Calculated properties

Within DFT-PBEsol, SrFeBi2O6 (R3) (spins up-up-down) is found to have a mean nearest-neighbour distance of 2.125 Å.